La2TaN3O [Immm]
functional: r²SCAN
remark: doubtful
hole effective mass (harmonic mean over directions): 0.403 m₀

SbCl5 [P21/c]
functional: r2SCAN+D4
hole effective mass (harmonic mean over directions): 2.360 m₀

InAl2B2Sb4P [Imm2]
functional: r²SCAN
hole effective mass (harmonic mean over directions): 0.175 m₀

GaAl6Sb4As3 [R3m]
functional: BEEF-vdW
hole effective mass (harmonic mean over directions): 0.183 m₀

NaCdI3 [R-3]
functional: GLLB-SC
remark: doubtful
hole effective mass (harmonic mean over directions): 1.089 m₀

TiGeO4 [Cm]
functional: PBEsol+U
remark: doubtful
hole effective mass (harmonic mean over directions): 4.553 m₀

C2H6N10O2 [P-1]
functional: HLE16
remark: doubtful
hole effective mass (harmonic mean over directions): 7.419 m₀

ScTaN2O [P4mm]
functional: LDA
remark: doubtful
hole effective mass (harmonic mean over directions): 0.553 m₀

Hg2SiTe4 [P1]
functional: TM
hole effective mass (harmonic mean over directions): 0.586 m₀

BN [P-6m2], ε_[1-100] = +1%, uniaxial
functional: r2SCAN+rVV10
remark: doubtful
hole effective mass (harmonic mean over directions): 1.351 m₀

ordered Zr0.75Ti0.25O2 [P-43m]
functional: r²SCAN
remark: doubtful
hole effective mass (harmonic mean over directions): 2.390 m₀

ordered Ba3Mo0.5W0.5O6 [R-3], +2% biaxial (10-10) strain at constant perpendicular cell length
functional: GGA-PBEsol
remark: doubtful
hole effective mass (harmonic mean over directions): 4.545 m₀

SiCl3 [R-3], (0001) in-plane biaxial strain of -2.4%
functional: r2SCAN+rVV10
hole effective mass (harmonic mean over directions): 2.705 m₀

Xe [P63/mmc]
functional: GLLB-SC
hole effective mass (harmonic mean over directions): 2.484 m₀

InGaAl5P7 [R3m]
functional: r²SCAN
hole effective mass (harmonic mean over directions): 0.406 m₀

C6H18N8O6Se2 [P-1]
functional: PBEsol+D3
remark: doubtful
hole effective mass (harmonic mean over directions): 9.257 m₀

SbOBr [P4/nmm], (001) in-plane biaxial strain of +4.5%
functional: r2SCAN+D3(BJ)
remark: doubtful
hole effective mass (harmonic mean over directions): 0.860 m₀

K2PuCl6 [P-3m1]
functional: HSE
hole effective mass (harmonic mean over directions): 2.293 m₀
largest single-site spin moment (m_max): 3.975 μB

C10H4O2S4 [P-1]
functional: r2SCAN+D3(BJ)
remark: doubtful
hole effective mass (harmonic mean over directions): 3.163 m₀

ordered Mg0.25Hg0.25Zn0.25Cd0.25S [Cm]
functional: r²SCAN
hole effective mass (harmonic mean over directions): 0.376 m₀

H8NC3Cl [P21/c], ε_[010] = -1.2%, uniaxial
functional: GGA-PBEsol
hole effective mass (harmonic mean over directions): 2.914 m₀
E(ε) − E(0): 0.064 meV per atom
σ_uniaxial (tensile > 0): -0.165 GPa

BiAsS3 [R3m]
functional: LDA
hole effective mass (harmonic mean over directions): 0.873 m₀

KFeO3 [R-3]
functional: SOGGA
hole effective mass (harmonic mean over directions): 8.811 m₀
largest single-site spin moment (m_max): 2.141 μB

Li2MoS4 [I-42m]
functional: optPBE-vdW
hole effective mass (harmonic mean over directions): 1.567 m₀